DFT results

## a-InGaZnO4 at a low density of 5.24 g/cm³, O atom (bonded to 1 In and 2 Zn; 3.60 Å from the defect) at an O vacancy (charge 0; the missing O was bonded to 1 Ga and 3 Zn; nearest metals Ga at 1.6 Å, Zn at 1.7 Å, Zn at 2.5 Å, Zn at 2.6 Å and Zn at 3.7 Å)
r2SCAN results
remark: such values missed their lab check; a learned potential made the glass
nuclear quadrupole coupling constant C_Q of ¹⁷O: 3.78 MHz
asymmetry ηQ of the quadrupole coupling tensor: 0.39